First-principles data

Compound  Space group  Case  measured  Method  Result
CoSbO4  P2/c  -  -  r2SCAN+U  degree of spin polarisation of a current flowing in the best direction 0.0 %; maximal altermagnetic spin-splitting energy 0.00 eV; avg. altermagnetic splitting ΔE<sub>avg</sub> 0.000 eV
rhombohedral In<sub>2</sub>O<sub>3</sub>  -  -  In2O3 (phase not stated): Young's modulus = 160.03 GPa (film, 298 K, crystallised by plasma bombardment at -800 V bias, on glass, 30 nm indentation depth, nanoindentation)  PBE  shear modulus G 59 GPa; Young modulus 157 GPa
Nb<sub>3</sub>Pd<sub>4</sub>Sb<sub>4</sub>  P-43m  -  -  PBE  cell volume per atom 22 A^3/atom
BaKO<sub>4</sub>P  I-4  -  -  PBE  net spin moment 0.0 Bohr magnetons per atom
BCNiZr  P4/nmm  -  -  r2SCAN  density 6.73 g/cm3; ΔE vs. competing phases -14 meV per atom; cohesive energy 6.74 eV/atom; D(E<sub>F</sub>) 0.47 per eV per atom
Ca2Ni2GaSi3  Amm2  -  -  r2SCAN  net spin moment 0.0 Bohr magnetons per atom
RbSe<sub>3</sub>Ta  Cm  non-spin-polarized  -  r2SCAN+rVV10  enthalpy of formation -1.1 eV/atom
K<sub>2</sub>S<sub>4</sub>SiZn  C2  -  -  r2SCAN+rVV10  cell volume per atom 25 A^3/atom
LuPb<sub>2</sub>Rh<sub>3</sub>  P-3m1  -  -  r2SCAN  net spin moment 0.0 Bohr magnetons per atom
Cl<sub>2</sub>HgO<sub>4</sub>Si<sub>2</sub>  R-3m  -  -  HSE06  calculated bandgap energy 4.6 eV
AgHgI3  Cc  no spin  -  r2SCAN+rVV10  density 6.14 g/cm3; cohesive energy 1.95 eV/atom
L10 FeNi  -  -  -  r2SCAN  K<sub>0</sub> 196 GPa
Zn3VSiN5  P1  -  -  HSE06  calculated smallest valence-to-conduction band separation at the same k-point 3.20 eV
F<sub>3</sub>PbTl  P4/nmm  -  -  r2SCAN+rVV10  shear modulus G 16 GPa; Young modulus 41 GPa
CsBePO4  Pnma  -  -  r2SCAN  calculated bandgap energy 6.1 eV
KMnFeF6  F-43m  -  -  r2SCAN+rVV10  density 3.42 g/cm3; ΔE vs. competing phases -11 meV per atom; cohesive energy 4.51 eV/atom
ClTl  Pm-3m  -  band gap = 3.22 eV (indirect)  DD-r2SCANH with spin-orbit coupling  calculated bandgap energy 3.0 eV
SbSe<sub>2</sub>Tl  P-1  -  -  r2SCAN+rVV10  density 6.91 g/cm3; cohesive energy 3.02 eV/atom
SrGeRuO5  C2/c  -  -  r2SCAN  density 5.52 g/cm3; ΔE vs. competing phases 18 meV per atom; cohesive energy 5.28 eV/atom
Bi<sub>2</sub>Se<sub>2</sub>Te  P3m1  -  Bi2Se2Te (R-3m): formation enthalpy = -128 kJ/mol, or -0.265 eV/atom  r2SCAN+rVV10  enthalpy of formation -0.4 eV/atom
O<sub>6</sub>UV<sub>2</sub>  P-31m  -  -  r2SCAN+U  max. atomic moment 1.39 Bohr magnetons; saturation magnetization 0.45 T; energy advantage of parallel spin alignment over the best alternative arrangement 5 meV per magnetic atom
CN<sub>2</sub>Zn  P6<sub>3</sub>/mmc  -  -  r2SCAN+D4  density 4.17 g/cm3
BeNiSc  Cmcm  -  -  r2SCAN  shear modulus G 59 GPa; Young modulus 152 GPa
S<sub>3</sub>Sb<sub>2</sub>  Ama2  -  S3Sb2 (amorphous, orange): formation enthalpy = -151 kJ/mol, or -0.313 eV/atom  r2SCAN+rVV10  enthalpy of formation -0.3 eV/atom